Relaxed structures from a DFT study of interstitial H near the interface of orthorhombic HfO2(100) on amorphous Al2O3

They can include metastable forms and reference structures, such as a clean host or a free molecule. Learned potentials proposed many of the starting structures, and made any amorphous part.

A periodic cell (Al54HHf50O181, charge -2, net moment 1 μB), relaxed in r2SCAN:
286
Lattice="11.2608 0 0 0.0512 11.2991 0 0 0 24.4026" pbc="T T T"
O 7.077 3.963 0.049
O 6.157 1.598 0.089
O 3.601 8.159 0.113
O 7.487 8.666 0.112
O 4.483 10.737 0.094
O 1.375 3.413 0.151
O 4.655 4.472 0.227
O 8.581 6.103 0.163
O 10.041 10.051 0.367
O 8.913 2.179 0.481
O 11.077 6.467 0.523
O 1.81 10.967 0.527
Hf 6.383 11.081 0.963
Hf 1.885 1.677 1.134
Hf 4.119 6.381 1.063
Hf 8.812 4.25 1.154
Hf 11.046 8.336 1.228
Hf 1.057 5.073 1.424
Hf 5.507 3.041 1.467
Hf 7.511 7.2 1.515
Hf 3.239 9.705 1.47
Hf 9.824 0.627 1.556
O 3.753 1.812 1.804
O 8.135 10.897 1.959
O 10.592 4.016 2.059
O 1.535 8.554 2.062
O 5.894 6.138 2.219
O 9.414 7.907 2.407
O 0.422 1.147 2.488
O 2.794 5.628 2.518
O 5.082 10.182 2.461
O 7.289 3.407 2.555
O 6.037 1.208 2.674
O 3.853 7.964 2.711
O 1.622 3.383 2.753
O 8.33 5.651 2.782
O 10.543 10.232 2.826
O 0.385 6.353 3.118
O 7.079 8.508 3.121
O 2.648 10.879 3.137
O 9.359 1.753 3.22
O 4.868 3.921 3.233
Hf 4.33 0.642 3.725
Hf 8.779 9.63 3.707
Hf 11.102 2.883 3.774
Hf 2.106 7.41 3.786
Hf 6.569 5.116 3.865
Hf 7.516 1.833 4.091
Hf 3.052 4.072 4.116
Hf 9.838 6.348 4.088
Hf 5.304 8.626 4.099
Hf 0.801 10.857 4.111
O 3.139 2.007 4.606
O 9.937 4.305 4.649
O 0.909 8.812 4.63
O 7.666 11.062 4.614
O 5.413 6.58 4.693
O 0.126 1.293 5.12
O 2.387 5.821 5.116
O 9.157 8.089 5.075
O 4.658 10.374 5.111
O 6.893 3.541 5.186
O 5.746 1.313 5.33
O 3.518 8.103 5.338
O 1.281 3.538 5.366
O 8.044 5.817 5.363
O 10.296 10.339 5.388
O 8.76 2.014 5.839
O 4.293 4.284 5.843
O 11.044 6.544 5.818
O 6.557 8.821 5.82
O 2.061 11.049 5.832
Hf 1.919 1.788 6.396
Hf 8.691 4.075 6.408
Hf 4.185 6.359 6.401
Hf 10.919 8.612 6.394
Hf 6.453 10.877 6.393
Hf 9.904 0.597 6.742
Hf 5.448 2.873 6.748
Hf 0.938 5.113 6.716
Hf 7.69 7.396 6.733
Hf 3.243 9.661 6.753
O 6.029 6.195 7.247
O 3.751 1.706 7.269
O 10.519 3.938 7.274
O 1.503 8.544 7.251
O 8.251 10.743 7.3
O 0.454 1.093 7.726
O 2.721 5.624 7.697
O 9.469 7.908 7.745
O 7.233 3.411 7.777
O 5.045 10.161 7.803
O 3.891 7.908 7.95
O 6.132 1.148 7.986
O 1.597 3.361 8.016
O 8.403 5.632 7.972
O 10.573 10.146 7.988
O 0.353 6.214 8.429
O 9.36 1.753 8.482
O 4.885 3.964 8.495
O 7.109 8.44 8.49
O 2.678 10.748 8.492
Hf 2.062 7.351 8.941
Hf 4.376 0.576 9.01
Hf 11.062 2.837 9.028
Hf 6.586 5.142 9.006
Hf 8.758 9.652 9.098
Hf 9.837 6.358 9.337
Hf 0.8 10.757 9.277
Hf 7.558 1.877 9.41
Hf 3.072 4.001 9.365
Hf 5.315 8.563 9.484
O 5.316 6.527 9.821
O 0.786 8.743 9.807
O 3.165 1.944 9.892
O 7.682 11.17 9.936
O 9.993 4.317 9.953
O 2.378 5.701 10.227
O 0.153 1.188 10.308
O 6.933 3.6 10.386
O 9.299 8.062 10.395
O 8.017 5.858 10.531
O 3.16 8.06 10.506
O 4.725 10.363 10.515
O 10.226 10.389 10.613
O 5.706 1.38 10.662
O 1.297 3.439 10.687
O 6.922 8.946 10.995
O 8.82 2.045 11.17
O 4.322 4.306 11.204
O 11.081 6.564 11.186
O 2.064 10.836 11.156
Hf 1.888 1.509 11.479
H 4.956 8.314 11.462
Hf 8.632 4.16 11.642
Hf 4.106 6.423 11.555
Hf 11.037 8.712 11.602
Hf 6.522 10.886 11.682
Hf 0.878 5.045 11.861
Hf 7.867 7.39 11.944
Hf 9.993 0.618 12.126
Hf 5.359 2.834 12.121
Hf 3.477 9.469 12.052
O 5.98 6.659 12.394
O 10.463 4.077 12.595
O 3.44 1.974 12.669
O 2.425 5.923 12.721
O 8.414 10.675 12.691
O 1.497 8.485 12.774
O 0.433 1.614 12.921
O 7.094 3.509 12.96
O 8.453 5.707 13.109
O 9.658 8.085 13.085
O 11.074 10.315 13.078
O 6.234 1.06 13.156
O 5.297 9.936 13.267
O 3.856 7.723 13.423
O 7.389 8.205 13.836
O 2.892 10.4 13.84
O 9.399 1.963 13.875
Al 10.946 2.955 13.901
O 1.403 3.858 13.883
Al 5.665 7.68 13.913
Al 2.12 7.152 14.013
Al 8.668 9.485 14.033
Al 2.915 2.856 14.115
O 4.435 3.755 14.108
Al 1.224 9.88 14.122
Al 7.85 2.666 14.295
O 0.334 6.338 14.431
Al 6.374 0.299 14.738
Al 7.698 5.66 14.696
Al 10.13 7.297 14.669
O 5.952 6.021 14.831
Al 4.245 9.923 14.941
Al 4.483 5.111 15.176
O 7.773 10.508 15.232
O 1.597 8.395 15.267
O 8.067 4.072 15.396
Al 0.991 4.934 15.364
O 2.781 5.797 15.351
O 10.004 8.989 15.376
O 6.965 1.769 15.475
O 2.391 2.07 15.502
O 5.266 8.467 15.475
O 10.79 3.841 15.556
O 0.789 10.931 15.59
O 8.908 6.539 15.72
O 5.078 11.293 15.781
Al 1.685 0.882 16.458
O 3.253 9.916 16.478
Al 10.998 9.901 16.535
Al 9.352 3.956 16.617
O 4.444 4.833 16.937
Al 2.236 8.616 16.909
Al 8.202 10.255 16.917
Al 6.11 8.103 16.978
Al 7.307 1.962 17.149
O 9.058 2.303 17.247
O 1.174 5.205 17.197
O 7.847 8.585 17.304
Al 2.931 5.643 17.427
O 6.634 6.424 17.435
O 9.808 10.844 17.417
Al 4.359 10.968 17.445
Al 8.545 6.842 17.614
O 7.297 0.278 17.743
O 0.499 1.398 17.702
O 3.105 7.361 17.748
O 2.807 0.643 17.826
O 0.747 9.142 17.787
O 6.439 3.181 17.915
Al 5.933 4.821 17.894
O 5.343 9.382 17.9
O 8.973 5.043 17.967
Al 10.1 1.191 18.154
O 10.3 7.133 18.226
Al 0.224 5.829 18.564
O 5.049 0.283 18.988
Al 1.657 1.094 19.128
O 3.107 5.335 19.268
Al 0.053 8.316 19.273
Al 6.883 0.095 19.448
O 1.216 6.977 19.47
Al 4.982 9.208 19.583
O 10.151 2.087 19.734
O 1.668 2.845 19.713
O 5.836 4.926 19.66
O 7.96 6.785 19.713
Al 3.054 7.222 19.727
O 10.815 4.725 19.765
O 3.206 9.182 19.812
Al 9.007 5.126 19.941
O 4.974 7.467 19.851
O 0.535 11.154 19.936
O 8.72 0.153 20.042
O 9.795 8.873 20.116
Al 3.041 3.881 20.216
O 4.43 2.83 20.302
O 8.094 3.684 20.302
Al 6.286 6.445 20.323
O 6.398 9.973 20.346
Al 4.441 1.08 20.424
O 6.767 1.616 20.356
Al 0.075 3.182 20.382
O 2.755 0.563 20.487
Al 6.25 3.367 20.453
Al 8.561 1.954 20.618
Al 10.219 10.558 20.642
Al 2.051 10.22 20.724
O 0.825 8.919 20.957
Al 8.874 7.676 21.131
O 9.282 5.97 21.564
O 3.029 7.159 21.787
O 2.512 4.291 21.912
O 4.985 0.31 21.953
O 7.713 8.694 22.028
O 0.207 2.753 22.094
O 6.389 6.24 22.062
Al 6.309 10.27 22.096
O 6.195 3.508 22.268
O 8.702 2.058 22.384
O 0.467 6.333 22.429
Al 0.281 8.091 22.397
O 2.767 10.081 22.402
O 10.278 10.557 22.392
O 5.274 8.875 22.541
Al 2.128 5.891 22.634
Al 3.575 8.535 22.794
Al 1.781 2.985 22.893
O 9.83 7.976 22.879
Al 3.633 0.156 23.103
Al 6.56 7.759 23.103
Al 10.015 5.992 23.293
O 2.72 1.612 23.382
Al 7.261 2.484 23.389
Al 10.137 2.473 23.407
Al 6.008 4.967 23.391
Al 8.809 9.564 23.397
O 7.408 10.854 23.384
O 9.992 4.219 23.772
O 0.82 8.913 23.822
Al 0.267 10.661 23.803
O 11.104 1.12 24.224
O 5.871 6.669 24.313
O 2.411 5.834 24.36

A periodic cell (Al54HHf50O181, charge -2, net moment 1 μB), relaxed in r2SCAN:
286
Lattice="11.2608 0 0 0.0512 11.2991 0 0 0 24.4026" pbc="T T T"
O 7.082 3.955 0.035
O 6.16 1.597 0.091
O 3.6 8.156 0.122
O 7.489 8.661 0.116
O 4.483 10.736 0.098
O 1.372 3.405 0.153
O 4.659 4.47 0.234
O 8.583 6.097 0.17
O 10.046 10.039 0.376
O 8.935 2.179 0.505
O 11.081 6.456 0.528
O 1.813 10.961 0.53
Hf 6.39 11.081 0.957
Hf 1.894 1.672 1.131
Hf 4.125 6.38 1.064
Hf 8.817 4.245 1.153
Hf 11.056 8.321 1.228
Hf 1.067 5.072 1.426
Hf 5.516 3.045 1.471
Hf 7.52 7.202 1.518
Hf 3.246 9.708 1.476
Hf 9.836 0.625 1.558
O 3.759 1.815 1.808
O 8.139 10.904 1.96
O 10.597 4.027 2.065
O 1.541 8.562 2.065
O 5.901 6.148 2.222
O 9.422 7.915 2.415
O 0.432 1.159 2.492
O 2.802 5.639 2.525
O 5.091 10.193 2.467
O 7.297 3.417 2.554
O 6.042 1.22 2.685
O 3.86 7.978 2.721
O 1.63 3.397 2.762
O 8.339 5.659 2.791
O 10.546 10.248 2.842
O 0.392 6.373 3.119
O 7.086 8.517 3.123
O 2.655 10.893 3.142
O 9.371 1.762 3.226
O 4.877 3.933 3.234
Hf 4.335 0.66 3.73
Hf 8.782 9.646 3.71
Hf 11.11 2.901 3.778
Hf 2.111 7.43 3.793
Hf 6.575 5.136 3.87
Hf 7.53 1.854 4.09
Hf 3.063 4.097 4.12
Hf 9.847 6.371 4.093
Hf 5.312 8.648 4.101
Hf 0.807 10.879 4.117
O 3.154 2.026 4.617
O 0.923 8.837 4.634
O 7.675 11.081 4.614
O 9.954 4.326 4.654
O 5.425 6.602 4.694
O 0.137 1.317 5.132
O 2.396 5.845 5.119
O 9.168 8.113 5.083
O 4.667 10.397 5.114
O 6.902 3.562 5.183
O 5.769 1.332 5.348
O 3.537 8.126 5.349
O 1.297 3.562 5.371
O 8.059 5.84 5.372
O 10.307 10.367 5.399
O 8.769 2.04 5.836
O 4.304 4.312 5.841
O 11.057 6.576 5.82
O 6.568 8.852 5.819
O 2.059 11.074 5.847
Hf 1.933 1.816 6.408
Hf 8.71 4.098 6.413
Hf 4.204 6.395 6.413
Hf 10.942 8.653 6.41
Hf 6.476 10.899 6.399
Hf 5.469 2.907 6.749
Hf 0.957 5.148 6.717
Hf 7.715 7.434 6.738
Hf 9.925 0.629 6.753
Hf 3.259 9.695 6.767
O 6.047 6.245 7.245
O 1.526 8.558 7.242
O 3.763 1.733 7.274
O 10.535 3.973 7.276
O 8.266 10.774 7.299
O 0.457 1.159 7.749
O 2.731 5.68 7.694
O 9.489 7.955 7.747
O 7.244 3.455 7.768
O 5.061 10.215 7.794
O 6.123 1.197 8.008
O 1.628 3.405 8.004
O 8.415 5.679 7.972
O 3.913 7.957 7.966
O 10.6 10.214 7.995
O 0.368 6.242 8.433
O 9.36 1.792 8.47
O 4.899 4.036 8.465
O 7.124 8.48 8.489
O 2.712 10.765 8.497
Hf 4.38 0.623 9.032
Hf 11.088 2.862 9.034
Hf 6.604 5.184 9.009
Hf 2.073 7.41 8.961
Hf 8.82 9.678 9.105
Hf 9.857 6.358 9.35
Hf 7.576 1.905 9.426
Hf 3.097 4.072 9.351
Hf 0.831 10.861 9.363
Hf 5.348 8.613 9.508
O 5.342 6.586 9.829
O 0.809 8.77 9.819
O 3.326 2.082 9.928
O 9.969 4.322 9.938
O 7.715 11.187 9.921
O 2.391 5.758 10.235
O 11.219 1.252 10.415
O 6.907 3.634 10.367
O 9.306 8.062 10.384
O 8.02 5.872 10.536
O 3.2 8.116 10.521
O 4.748 10.408 10.521
O 1.301 3.478 10.637
O 10.238 10.375 10.615
O 5.755 1.381 10.693
O 6.937 8.984 11.002
O 8.735 2.063 11.199
O 4.333 4.385 11.194
O 11.092 6.562 11.193
O 2.054 10.816 11.205
Hf 1.863 1.543 11.373
H 4.992 8.384 11.51
Hf 4.118 6.473 11.561
Hf 11.053 8.719 11.606
Hf 8.621 4.166 11.655
Hf 6.598 10.945 11.695
Hf 0.9 5.055 11.879
Hf 7.868 7.41 11.94
Hf 10.018 0.65 12.141
Hf 5.329 2.893 12.084
Hf 3.488 9.534 12.07
O 5.988 6.636 12.401
O 3.464 1.945 12.614
O 10.473 4.074 12.563
O 2.458 5.945 12.732
O 8.433 10.657 12.681
O 1.511 8.483 12.782
O 0.449 1.616 12.935
O 7.037 3.636 12.959
O 8.504 5.738 13.115
O 9.64 8.092 13.063
O 11.079 10.311 13.078
O 6.483 1.202 13.177
O 5.358 10.208 13.344
O 3.895 7.782 13.422
O 9.362 1.965 13.82
O 7.354 8.226 13.808
Al 10.922 2.948 13.883
O 1.404 3.862 13.861
O 2.898 10.376 13.874
Al 2.127 7.16 14.021
Al 5.685 7.578 13.957
Al 8.662 9.476 14.033
Al 2.884 2.793 14.061
O 4.402 3.713 14.083
Al 1.218 9.867 14.128
Al 7.703 2.506 14.174
O 0.322 6.323 14.407
Al 10.074 7.233 14.623
Al 6.311 0.224 14.683
Al 7.681 5.523 14.653
O 5.942 5.951 14.832
Al 4.239 9.903 14.982
Al 4.458 5.047 15.175
O 7.761 10.485 15.228
O 8.032 3.951 15.346
Al 0.982 4.918 15.346
O 2.784 5.789 15.348
O 1.597 8.376 15.275
O 9.989 8.931 15.366
O 6.906 1.694 15.494
O 2.365 2.034 15.469
O 10.776 3.826 15.531
O 5.275 8.442 15.472
O 0.774 10.895 15.602
O 8.862 6.466 15.691
O 5.059 11.271 15.816
Al 1.671 0.861 16.453
Al 10.976 9.85 16.528
O 3.245 9.88 16.51
Al 9.312 3.904 16.569
O 4.429 4.782 16.936
Al 2.22 8.586 16.922
Al 8.18 10.233 16.913
Al 6.108 8.079 16.987
Al 7.285 1.926 17.139
O 9.042 2.264 17.234
O 1.169 5.179 17.183
O 7.845 8.55 17.29
Al 2.924 5.613 17.424
O 6.61 6.395 17.436
O 9.798 10.808 17.415
Al 4.348 10.951 17.46
Al 8.531 6.794 17.574
O 0.49 1.381 17.7
O 7.296 0.247 17.767
O 2.797 0.634 17.822
O 3.096 7.33 17.753
O 0.725 9.102 17.789
O 6.433 3.141 17.947
Al 5.925 4.784 17.891
O 8.941 4.998 17.936
O 5.343 9.355 17.907
Al 10.09 1.166 18.131
O 10.279 7.089 18.217
Al 0.211 5.793 18.549
O 5.035 0.247 19.005
Al 1.646 1.072 19.127
O 3.094 5.308 19.266
Al 11.294 8.277 19.269
Al 6.875 0.064 19.463
O 1.199 6.941 19.468
Al 4.968 9.186 19.586
O 10.132 2.043 19.728
O 1.651 2.821 19.718
O 10.793 4.69 19.746
O 5.819 4.905 19.657
O 7.945 6.754 19.715
Al 3.041 7.196 19.722
O 3.191 9.159 19.81
Al 8.989 5.1 19.924
O 4.957 7.445 19.859
O 0.526 11.129 19.937
O 8.695 0.114 20.085
O 9.785 8.843 20.115
Al 3.026 3.856 20.216
O 4.415 2.806 20.297
O 8.085 3.656 20.303
Al 6.271 6.423 20.318
Al 4.429 1.058 20.43
O 6.751 1.587 20.372
Al 0.05 3.15 20.373
Al 6.238 3.341 20.429
O 6.382 9.943 20.358
O 2.743 0.541 20.489
Al 8.547 1.923 20.624
Al 10.21 10.53 20.643
Al 2.038 10.197 20.721
O 0.816 8.892 20.955
Al 8.86 7.648 21.123
O 9.28 5.948 21.556
O 3.023 7.142 21.794
O 2.503 4.271 21.914
O 4.974 0.296 21.963
O 7.716 8.677 22.034
O 0.189 2.736 22.091
O 6.383 6.231 22.06
Al 6.299 10.259 22.102
O 6.171 3.504 22.254
O 8.686 2.047 22.395
O 0.464 6.314 22.435
Al 0.277 8.072 22.398
O 2.758 10.064 22.404
O 10.276 10.53 22.396
Al 2.125 5.872 22.636
O 5.268 8.863 22.554
Al 3.568 8.519 22.797
Al 1.762 2.968 22.889
O 9.828 7.952 22.889
Al 3.62 0.141 23.105
Al 6.559 7.749 23.101
Al 10.012 5.979 23.284
O 2.709 1.601 23.385
Al 7.229 2.486 23.36
Al 10.125 2.462 23.411
Al 6.003 4.962 23.384
Al 8.812 9.548 23.396
O 7.401 10.841 23.389
O 9.989 4.211 23.772
O 0.82 8.898 23.823
Al 0.266 10.645 23.803
O 11.104 1.105 24.22
O 5.873 6.662 24.314
O 2.417 5.826 24.363

A periodic cell (Al54HHf50O181, charge +1), relaxed in r2SCAN:
286
Lattice="11.2608 0 0 0.0512 11.2991 0 0 0 24.4026" pbc="T T T"
O 7.089 3.95 0.027
O 6.18 1.584 0.088
O 3.61 8.157 0.104
O 7.452 8.711 0.136
O 4.498 10.735 0.091
O 1.389 3.413 0.164
O 4.669 4.469 0.229
O 8.581 6.115 0.156
O 10.047 10.065 0.364
O 8.965 2.186 0.507
O 11.085 6.47 0.531
O 1.822 10.961 0.534
Hf 6.413 11.044 0.926
Hf 4.127 6.371 1.044
Hf 1.9 1.667 1.122
Hf 8.824 4.248 1.129
Hf 11.056 8.346 1.208
Hf 5.52 3.026 1.449
Hf 1.064 5.072 1.408
Hf 9.843 0.628 1.539
Hf 7.513 7.2 1.496
Hf 3.25 9.697 1.452
O 3.765 1.797 1.82
O 8.153 10.898 1.973
O 10.594 4.03 2.075
O 1.543 8.544 2.062
O 5.901 6.144 2.22
O 9.426 7.902 2.403
O 0.433 1.143 2.486
O 7.299 3.399 2.543
O 2.804 5.621 2.513
O 5.097 10.167 2.454
O 6.052 1.197 2.679
O 3.862 7.956 2.711
O 1.629 3.377 2.762
O 8.339 5.647 2.779
O 10.568 10.211 2.822
O 0.4 6.343 3.136
O 7.096 8.499 3.128
O 2.66 10.868 3.141
O 9.376 1.743 3.231
O 4.882 3.912 3.23
Hf 4.34 0.633 3.695
Hf 8.792 9.622 3.677
Hf 11.107 2.886 3.757
Hf 6.579 5.102 3.837
Hf 2.118 7.394 3.762
Hf 7.529 1.827 4.056
Hf 3.063 4.063 4.091
Hf 9.847 6.337 4.059
Hf 5.314 8.613 4.069
Hf 0.811 10.856 4.077
O 3.161 1.995 4.62
O 0.949 8.81 4.645
O 7.687 11.049 4.622
O 9.954 4.303 4.663
O 5.426 6.561 4.692
O 0.147 1.288 5.116
O 2.404 5.806 5.114
O 9.178 8.076 5.076
O 4.67 10.355 5.095
O 6.906 3.525 5.173
O 5.773 1.289 5.343
O 3.538 8.081 5.346
O 1.296 3.536 5.378
O 8.052 5.807 5.368
O 10.313 10.332 5.387
O 8.784 2.013 5.835
O 4.307 4.265 5.85
O 11.057 6.54 5.828
O 6.574 8.809 5.825
O 2.059 11.045 5.839
Hf 1.942 1.787 6.373
Hf 8.701 4.063 6.389
Hf 4.204 6.322 6.367
Hf 10.958 8.597 6.358
Hf 6.486 10.853 6.352
Hf 9.946 0.613 6.691
Hf 5.472 2.849 6.725
Hf 0.953 5.115 6.702
Hf 7.732 7.384 6.7
Hf 3.229 9.653 6.69
O 3.761 1.68 7.285
O 10.524 3.943 7.292
O 6.041 6.237 7.26
O 1.517 8.516 7.275
O 8.285 10.761 7.296
O 0.47 1.106 7.722
O 2.726 5.628 7.696
O 5.029 10.144 7.748
O 7.242 3.382 7.755
O 9.501 7.918 7.758
O 3.87 7.897 7.945
O 6.121 1.113 8.01
O 1.61 3.361 8.019
O 8.409 5.636 7.978
O 10.637 10.149 7.976
O 9.375 1.717 8.49
O 4.893 3.948 8.486
O 0.381 6.231 8.465
O 7.161 8.481 8.488
O 2.697 10.725 8.494
Hf 4.365 0.561 9.015
Hf 11.07 2.837 9.014
Hf 6.591 5.123 8.998
Hf 2.099 7.343 8.969
Hf 8.858 9.675 9.021
Hf 3.083 3.996 9.33
Hf 9.837 6.351 9.334
Hf 5.317 8.541 9.26
Hf 0.831 10.774 9.271
Hf 7.567 1.807 9.39
O 5.343 6.503 9.807
O 3.185 1.949 9.907
O 0.927 8.748 9.898
O 10.016 4.31 9.977
O 7.662 11.045 9.967
O 2.435 5.72 10.223
O 0.186 1.19 10.29
O 6.968 3.546 10.339
O 9.236 8.094 10.421
O 4.758 10.274 10.449
O 8.03 5.826 10.545
O 3.509 8.035 10.616
O 10.277 10.38 10.585
O 5.704 1.325 10.695
O 1.302 3.463 10.691
O 6.671 8.768 11.064
O 8.82 1.982 11.157
O 4.342 4.24 11.212
O 11.031 6.571 11.194
O 2.105 10.88 11.164
Hf 1.875 1.561 11.488
Hf 8.599 4.085 11.617
Hf 4.065 6.262 11.589
H 6.03 8.227 11.613
Hf 11.034 8.711 11.619
Hf 6.48 10.869 11.701
Hf 0.788 5.016 11.889
Hf 8.004 7.298 12.009
Hf 9.981 0.594 12.143
Hf 3.373 9.516 12.073
Hf 5.324 2.754 12.187
O 5.905 6.849 12.308
O 10.399 4.052 12.635
O 3.411 1.946 12.72
O 2.356 5.897 12.7
O 8.39 10.605 12.655
O 1.509 8.495 12.75
O 0.412 1.601 12.91
O 7.093 3.387 12.955
O 8.332 5.643 13.109
O 9.69 8.036 13.127
O 5.205 9.781 13.103
O 11.064 10.296 13.078
O 6.113 0.938 13.191
O 3.824 7.667 13.398
O 7.384 8.2 13.815
O 9.396 1.915 13.893
Al 10.938 2.927 13.935
O 1.368 3.851 13.851
Al 5.626 7.715 13.911
O 2.866 10.403 13.867
Al 2.115 7.123 14.023
Al 2.885 2.87 14.144
O 4.418 3.757 14.095
Al 8.65 9.476 14.062
Al 1.194 9.888 14.172
Al 7.905 2.71 14.351
O 0.332 6.32 14.437
Al 6.376 0.349 14.826
Al 7.689 5.698 14.766
O 5.928 6.029 14.76
Al 10.189 7.337 14.756
Al 4.192 9.918 14.991
Al 4.47 5.117 15.176
O 7.75 10.52 15.232
O 2.766 5.78 15.317
O 1.576 8.392 15.259
O 8.098 4.106 15.427
Al 0.987 4.914 15.382
O 10.009 9.036 15.377
O 6.954 1.831 15.488
O 2.31 2.142 15.54
O 5.253 8.496 15.464
O 10.791 3.812 15.575
O 0.77 10.964 15.597
O 8.915 6.584 15.724
O 4.982 0.001 15.769
Al 1.626 0.934 16.497
O 3.215 9.92 16.5
Al 10.975 9.957 16.568
Al 9.375 3.938 16.676
O 4.433 4.845 16.927
Al 2.204 8.614 16.924
Al 8.169 10.264 16.934
Al 6.084 8.113 16.989
Al 7.295 1.989 17.182
O 1.169 5.22 17.198
O 9.039 2.298 17.307
O 7.82 8.592 17.3
O 6.628 6.421 17.387
O 9.761 10.853 17.424
Al 2.925 5.645 17.456
Al 4.317 10.982 17.468
O 7.232 0.29 17.713
O 0.436 1.384 17.745
Al 8.535 6.864 17.651
O 3.112 7.367 17.726
O 2.781 0.678 17.83
O 0.728 9.169 17.787
O 6.411 3.195 17.942
Al 5.913 4.838 17.901
O 5.323 9.405 17.888
O 8.983 5.063 17.978
O 10.297 7.161 18.219
Al 10.041 1.157 18.279
Al 0.222 5.859 18.567
O 5.022 0.268 19.016
Al 1.629 1.124 19.149
O 3.11 5.358 19.275
Al 0.044 8.34 19.277
Al 6.874 0.123 19.434
O 1.225 7.013 19.45
Al 4.989 9.251 19.583
O 1.672 2.879 19.71
O 5.817 4.954 19.659
O 7.955 6.805 19.695
Al 3.062 7.25 19.731
O 10.169 2.165 19.786
O 10.822 4.777 19.785
O 4.983 7.503 19.835
O 3.207 9.209 19.809
O 8.789 0.224 19.909
Al 9.011 5.147 19.95
O 0.52 11.169 19.941
O 9.778 8.895 20.116
Al 3.053 3.897 20.217
O 4.434 2.836 20.283
O 8.076 3.721 20.303
Al 6.278 6.468 20.324
O 6.442 9.988 20.333
Al 4.413 1.092 20.434
O 6.793 1.627 20.355
Al 0.1 3.243 20.412
Al 6.241 3.38 20.426
O 2.729 0.589 20.504
Al 8.574 2.011 20.621
Al 10.219 10.572 20.64
Al 2.045 10.237 20.726
O 0.813 8.938 20.956
Al 8.866 7.694 21.128
O 9.268 5.994 21.566
O 3.025 7.174 21.774
O 4.988 0.317 21.946
O 2.531 4.301 21.915
O 7.713 8.702 22.043
O 0.23 2.779 22.114
O 6.383 6.256 22.06
Al 6.314 10.279 22.082
O 6.173 3.515 22.248
O 8.703 2.072 22.391
O 0.466 6.339 22.427
Al 0.283 8.095 22.391
O 2.762 10.095 22.405
O 10.251 10.573 22.388
O 5.27 8.889 22.524
Al 2.131 5.901 22.623
Al 3.572 8.546 22.782
Al 1.806 2.996 22.902
O 9.834 7.989 22.893
Al 3.643 0.16 23.102
Al 6.548 7.774 23.1
Al 7.227 2.485 23.341
Al 10.017 6.005 23.284
O 2.742 1.621 23.404
Al 10.153 2.482 23.405
Al 6.016 4.971 23.375
Al 8.817 9.578 23.387
O 7.416 10.869 23.367
O 10.003 4.232 23.772
O 0.826 8.922 23.814
Al 0.273 10.668 23.786
O 11.13 1.12 24.214
O 5.885 6.672 24.315
O 2.417 5.835 24.352
